Relaxed structures from a DFT study of CH3C(CH)(CH2)NH2 adsorbed on Pt(111)

They can include metastable forms and reference structures, such as a clean host or a free molecule. Learned potentials proposed many of the starting structures, and made any amorphous part.

A slab (C4H8NPt76), relaxed in rev-vdW-DF2 with the first 38 atoms held:
89
Lattice="12.1874 0 0 -6.0937 10.5546 0 0 0 25" pbc="T T F"
Pt 0 0 6
Pt 4.811 0.555 6
Pt 9.622 1.111 6
Pt 2.245 1.667 6
Pt 7.056 2.222 6
Pt -0.321 2.777 6
Pt 4.49 3.333 6
Pt 9.301 3.889 6
Pt 1.924 4.444 6
Pt 6.735 5 6
Pt -0.641 5.555 6
Pt 4.169 6.111 6
Pt -3.207 6.666 6
Pt 1.604 7.222 6
Pt 6.414 7.777 6
Pt -0.962 8.333 6
Pt 3.849 8.888 6
Pt -3.528 9.444 6
Pt 1.283 9.999 6
Pt 3.207 0.37 8.283
Pt 8.018 0.926 8.283
Pt 0.641 1.481 8.283
Pt 5.452 2.037 8.283
Pt 10.263 2.592 8.283
Pt 2.886 3.148 8.283
Pt 7.697 3.703 8.283
Pt 0.321 4.259 8.283
Pt 5.132 4.814 8.283
Pt -2.245 5.37 8.283
Pt 2.566 5.925 8.283
Pt 7.377 6.481 8.283
Pt 0 7.036 8.283
Pt 4.811 7.592 8.283
Pt -2.566 8.147 8.283
Pt 2.245 8.703 8.283
Pt -5.132 9.258 8.283
Pt -0.321 9.814 8.283
Pt 4.49 10.369 8.283
Pt 1.606 0.187 10.532
Pt 6.44 0.766 10.54
Pt 11.247 1.317 10.548
Pt 3.863 1.867 10.53
Pt 6.092 3.527 10.545
Pt 5.768 6.271 10.546
Pt -1.59 6.857 10.539
Pt 3.218 7.403 10.531
Pt -4.166 7.949 10.522
Pt 0.656 8.536 10.537
Pt 5.46 9.063 10.526
Pt -1.921 9.647 10.522
Pt 2.907 10.202 10.53
Pt 8.69 2.446 10.583
Pt 1.294 2.982 10.559
Pt -1.263 4.089 10.597
Pt 3.48 4.626 10.611
Pt 8.367 5.158 10.602
Pt 0.971 5.743 10.581
Pt 4.851 0.602 12.83
Pt 9.653 1.103 12.818
Pt 2.319 1.625 12.798
Pt 7.105 2.264 12.845
Pt 6.746 5.009 12.847
Pt -0.651 5.779 12.832
Pt -3.236 6.712 12.824
Pt 1.655 7.297 12.826
Pt 6.423 7.764 12.825
Pt -0.94 8.465 12.822
Pt 3.875 8.885 12.827
Pt -3.508 9.452 12.829
Pt 1.321 10.057 12.835
Pt 6.114 10.495 12.825
Pt -0.248 2.654 12.864
Pt 4.508 3.354 12.85
Pt 4.138 6.1 12.856
Pt 9.44 3.903 13.062
Pt 1.828 4.429 13.108
C 0.488 3.562 14.5
N -0.554 5.739 14.919
C -2.044 3.82 15.034
H 1.085 2.891 15.136
H 0.33 6.187 15.195
C -0.595 4.308 15.32
H -1.339 6.273 15.315
H 10.038 2.781 15.372
H 9.435 4.452 15.599
C -0.297 4.186 16.819
H 0.714 4.562 17.044
H -0.345 3.131 17.126
H -1.029 4.751 17.416

A slab (C4H8NPt76), relaxed in rev-vdW-DF2 with the first 38 atoms held:
89
Lattice="12.1874 0 0 -6.0937 10.5546 0 0 0 25" pbc="T T F"
Pt 0 0 6
Pt 4.811 0.555 6
Pt 9.622 1.111 6
Pt 2.245 1.667 6
Pt 7.056 2.222 6
Pt -0.321 2.777 6
Pt 4.49 3.333 6
Pt 9.301 3.889 6
Pt 1.924 4.444 6
Pt 6.735 5 6
Pt -0.641 5.555 6
Pt 4.169 6.111 6
Pt -3.207 6.666 6
Pt 1.604 7.222 6
Pt 6.414 7.777 6
Pt -0.962 8.333 6
Pt 3.849 8.888 6
Pt -3.528 9.444 6
Pt 1.283 9.999 6
Pt 3.207 0.37 8.283
Pt 8.018 0.926 8.283
Pt 0.641 1.481 8.283
Pt 5.452 2.037 8.283
Pt 10.263 2.592 8.283
Pt 2.886 3.148 8.283
Pt 7.697 3.703 8.283
Pt 0.321 4.259 8.283
Pt 5.132 4.814 8.283
Pt -2.245 5.37 8.283
Pt 2.566 5.925 8.283
Pt 7.377 6.481 8.283
Pt 0 7.036 8.283
Pt 4.811 7.592 8.283
Pt -2.566 8.147 8.283
Pt 2.245 8.703 8.283
Pt -5.132 9.258 8.283
Pt -0.321 9.814 8.283
Pt 4.49 10.369 8.283
Pt 1.596 0.193 10.543
Pt 1.27 2.941 10.543
Pt 6.096 3.528 10.534
Pt -1.282 4.07 10.534
Pt 3.522 4.618 10.523
Pt 8.346 5.197 10.535
Pt 0.962 5.73 10.527
Pt 5.77 6.312 10.524
Pt -1.591 6.863 10.527
Pt 3.204 7.41 10.533
Pt -4.153 7.982 10.536
Pt 0.659 8.536 10.55
Pt 5.461 9.089 10.53
Pt 6.445 0.76 10.59
Pt 11.174 1.295 10.609
Pt 3.876 1.82 10.611
Pt 8.662 2.408 10.588
Pt -1.896 9.659 10.581
Pt 2.896 10.204 10.559
Pt -0.005 0.02 12.848
Pt 2.223 1.681 12.844
Pt 4.463 3.396 12.819
Pt 9.338 3.955 12.825
Pt 1.918 4.428 12.828
Pt 6.741 5.122 12.819
Pt -0.631 5.548 12.83
Pt 4.175 6.122 12.83
Pt -3.185 6.72 12.831
Pt 1.613 7.149 12.83
Pt 6.438 7.821 12.83
Pt -0.941 8.308 12.822
Pt 3.913 8.852 12.803
Pt -3.504 9.476 12.835
Pt 7.054 2.463 12.886
Pt -0.37 2.764 12.858
Pt 1.349 9.85 12.86
Pt 4.924 0.604 12.959
Pt 9.474 1.105 13.117
C 8.118 0.22 14.504
C 7.057 2.454 14.95
N 5.637 0.473 14.992
H -0.528 10.032 15.236
H 2.667 10.157 15.151
C 7.043 0.985 15.319
H 7.971 2.941 15.314
H 6.177 2.995 15.336
H 4.965 0.99 15.574
C 7.274 0.77 16.82
H 8.274 1.134 17.092
H 1.125 10.255 17.079
H 6.533 1.32 17.421

A slab (C4H8NPt76), relaxed in rev-vdW-DF2 with the first 38 atoms held:
89
Lattice="12.1874 0 0 -6.0937 10.5546 0 0 0 25" pbc="T T F"
Pt 0 0 6
Pt 4.811 0.555 6
Pt 9.622 1.111 6
Pt 2.245 1.667 6
Pt 7.056 2.222 6
Pt -0.321 2.777 6
Pt 4.49 3.333 6
Pt 9.301 3.889 6
Pt 1.924 4.444 6
Pt 6.735 5 6
Pt -0.641 5.555 6
Pt 4.169 6.111 6
Pt -3.207 6.666 6
Pt 1.604 7.222 6
Pt 6.414 7.777 6
Pt -0.962 8.333 6
Pt 3.849 8.888 6
Pt -3.528 9.444 6
Pt 1.283 9.999 6
Pt 3.207 0.37 8.283
Pt 8.018 0.926 8.283
Pt 0.641 1.481 8.283
Pt 5.452 2.037 8.283
Pt 10.263 2.592 8.283
Pt 2.886 3.148 8.283
Pt 7.697 3.703 8.283
Pt 0.321 4.259 8.283
Pt 5.132 4.814 8.283
Pt -2.245 5.37 8.283
Pt 2.566 5.925 8.283
Pt 7.377 6.481 8.283
Pt 0 7.036 8.283
Pt 4.811 7.592 8.283
Pt -2.566 8.147 8.283
Pt 2.245 8.703 8.283
Pt -5.132 9.258 8.283
Pt -0.321 9.814 8.283
Pt 4.49 10.369 8.283
Pt 1.617 0.163 10.541
Pt 6.416 0.739 10.541
Pt 11.233 1.293 10.533
Pt 3.849 1.842 10.533
Pt 8.666 2.414 10.525
Pt 1.286 2.954 10.542
Pt 6.101 3.519 10.531
Pt 3.524 4.627 10.532
Pt 5.779 6.292 10.54
Pt 3.209 7.402 10.524
Pt 5.464 9.068 10.529
Pt 2.89 10.181 10.531
Pt -1.271 4.089 10.57
Pt 8.358 5.209 10.585
Pt 0.941 5.735 10.575
Pt -1.601 6.862 10.599
Pt -4.145 7.94 10.583
Pt 0.632 8.515 10.558
Pt -1.911 9.61 10.578
Pt 4.817 0.591 12.834
Pt 9.636 1.111 12.828
Pt 2.252 1.666 12.84
Pt 7.059 2.222 12.832
Pt -0.305 2.749 12.835
Pt 4.49 3.334 12.827
Pt 9.292 3.834 12.827
Pt 1.956 4.428 12.837
Pt 6.698 4.971 12.833
Pt 4.174 6.109 12.834
Pt 1.662 7.235 12.812
Pt 6.375 7.795 12.828
Pt 3.863 8.899 12.83
Pt 1.328 10.023 12.831
Pt -6.085 10.552 12.835
Pt -0.61 5.561 12.897
Pt -3.525 9.469 12.856
Pt -3.275 6.612 12.964
Pt -0.881 8.416 12.963
C -2.962 7.1 14.753
N -0.884 5.765 14.989
C -0.841 8.236 15.026
H -1.38 4.914 15.285
H -3.746 7.602 15.341
H 0.05 5.751 15.419
H 0.205 8.16 15.372
C -1.634 6.986 15.455
H -1.3 9.135 15.46
C -1.8 6.906 16.978
H -2.381 6.016 17.267
H -2.33 7.795 17.346
H -0.818 6.865 17.472

A slab (C4H8NPt76), relaxed in rev-vdW-DF2 with the first 38 atoms held:
89
Lattice="12.1874 0 0 -6.0937 10.5546 0 0 0 25" pbc="T T F"
Pt 0 0 6
Pt 4.811 0.555 6
Pt 9.622 1.111 6
Pt 2.245 1.667 6
Pt 7.056 2.222 6
Pt -0.321 2.777 6
Pt 4.49 3.333 6
Pt 9.301 3.889 6
Pt 1.924 4.444 6
Pt 6.735 5 6
Pt -0.641 5.555 6
Pt 4.169 6.111 6
Pt -3.207 6.666 6
Pt 1.604 7.222 6
Pt 6.414 7.777 6
Pt -0.962 8.333 6
Pt 3.849 8.888 6
Pt -3.528 9.444 6
Pt 1.283 9.999 6
Pt 3.207 0.37 8.283
Pt 8.018 0.926 8.283
Pt 0.641 1.481 8.283
Pt 5.452 2.037 8.283
Pt 10.263 2.592 8.283
Pt 2.886 3.148 8.283
Pt 7.697 3.703 8.283
Pt 0.321 4.259 8.283
Pt 5.132 4.814 8.283
Pt -2.245 5.37 8.283
Pt 2.566 5.925 8.283
Pt 7.377 6.481 8.283
Pt 0 7.036 8.283
Pt 4.811 7.592 8.283
Pt -2.566 8.147 8.283
Pt 2.245 8.703 8.283
Pt -5.132 9.258 8.283
Pt -0.321 9.814 8.283
Pt 4.49 10.369 8.283
Pt 1.622 0.197 10.538
Pt 11.235 1.299 10.53
Pt 1.299 2.966 10.538
Pt -1.278 4.076 10.521
Pt 0.975 5.74 10.534
Pt -1.605 6.847 10.536
Pt 3.219 7.409 10.518
Pt -4.166 7.966 10.539
Pt 0.646 8.521 10.527
Pt 5.464 9.067 10.535
Pt -1.915 9.637 10.527
Pt 2.896 10.186 10.54
Pt 6.43 0.759 10.564
Pt 3.877 1.883 10.58
Pt 8.648 2.406 10.566
Pt 6.107 3.535 10.606
Pt 3.549 4.622 10.555
Pt 8.314 5.183 10.59
Pt 5.807 6.268 10.6
Pt 0.026 0.025 12.83
Pt 4.809 0.512 12.831
Pt 9.683 1.105 12.835
Pt 2.257 1.67 12.842
Pt -0.279 2.786 12.832
Pt 9.393 3.9 12.795
Pt 1.928 4.469 12.831
Pt -0.615 5.574 12.832
Pt 4.137 6.204 12.782
Pt -3.167 6.699 12.822
Pt 1.608 7.238 12.83
Pt 6.434 7.834 12.845
Pt -0.93 8.341 12.828
Pt 3.874 8.92 12.841
Pt -3.511 9.452 12.831
Pt 1.313 9.972 12.836
Pt 7.123 2.185 12.884
Pt 4.471 3.275 12.941
Pt 6.788 5.076 13.138
C 5.313 4.219 14.471
N 6.875 2.348 14.981
H 4.699 4.98 14.981
C 7.398 4.752 15.13
H 6.197 1.611 15.217
H 8.451 4.437 15.2
H 7.764 2.121 15.445
C 6.361 3.677 15.442
H 7.224 5.677 15.693
C 5.905 3.575 16.893
H 5.082 2.849 16.992
H 5.543 4.552 17.245
H 6.736 3.264 17.546

A slab (C4H8NPt76), relaxed in rev-vdW-DF2 with the first 38 atoms held:
89
Lattice="12.1874 0 0 -6.0937 10.5546 0 0 0 25" pbc="T T F"
Pt 0 0 6
Pt 4.811 0.555 6
Pt 9.622 1.111 6
Pt 2.245 1.667 6
Pt 7.056 2.222 6
Pt -0.321 2.777 6
Pt 4.49 3.333 6
Pt 9.301 3.889 6
Pt 1.924 4.444 6
Pt 6.735 5 6
Pt -0.641 5.555 6
Pt 4.169 6.111 6
Pt -3.207 6.666 6
Pt 1.604 7.222 6
Pt 6.414 7.777 6
Pt -0.962 8.333 6
Pt 3.849 8.888 6
Pt -3.528 9.444 6
Pt 1.283 9.999 6
Pt 3.207 0.37 8.283
Pt 8.018 0.926 8.283
Pt 0.641 1.481 8.283
Pt 5.452 2.037 8.283
Pt 10.263 2.592 8.283
Pt 2.886 3.148 8.283
Pt 7.697 3.703 8.283
Pt 0.321 4.259 8.283
Pt 5.132 4.814 8.283
Pt -2.245 5.37 8.283
Pt 2.566 5.925 8.283
Pt 7.377 6.481 8.283
Pt 0 7.036 8.283
Pt 4.811 7.592 8.283
Pt -2.566 8.147 8.283
Pt 2.245 8.703 8.283
Pt -5.132 9.258 8.283
Pt -0.321 9.814 8.283
Pt 4.49 10.369 8.283
Pt 11.246 1.281 10.539
Pt 8.669 2.397 10.531
Pt 1.297 2.944 10.535
Pt 6.093 3.515 10.537
Pt -1.27 4.068 10.539
Pt 3.525 4.627 10.532
Pt 8.342 5.176 10.518
Pt 0.961 5.739 10.542
Pt 5.772 6.299 10.538
Pt 3.188 7.409 10.543
Pt 5.454 9.07 10.542
Pt 2.879 10.178 10.531
Pt 1.633 0.154 10.583
Pt 6.403 0.735 10.56
Pt 3.861 1.832 10.567
Pt -1.592 6.864 10.558
Pt -4.16 7.972 10.552
Pt 0.606 8.517 10.585
Pt -1.916 9.629 10.597
Pt 9.648 1.112 12.826
Pt 2.248 1.691 12.839
Pt 7.089 2.241 12.816
Pt -0.306 2.772 12.834
Pt 4.488 3.372 12.824
Pt 9.321 3.877 12.826
Pt 1.924 4.461 12.831
Pt 6.733 5.003 12.829
Pt -0.634 5.55 12.837
Pt 4.164 6.125 12.826
Pt -3.225 6.604 12.779
Pt 1.585 7.238 12.847
Pt 6.413 7.778 12.832
Pt 3.864 8.893 12.831
Pt 1.321 10.007 12.825
Pt -6.06 10.549 12.845
Pt 4.852 0.639 12.968
Pt -0.965 8.354 13.02
Pt -3.493 9.444 12.981
C -2.286 8.827 14.533
C 4.96 0.51 15.036
H -2.7 7.924 15.02
H 6.033 0.421 15.259
H 2.344 0.273 15.483
H 4.583 1.455 15.452
C -1.918 9.868 15.593
N -3.17 10.36 16.192
H -0.169 8.766 16.277
H -3.722 9.594 16.589
C -1.099 9.18 16.694
H -1.672 8.358 17.15
H -0.854 9.911 17.479
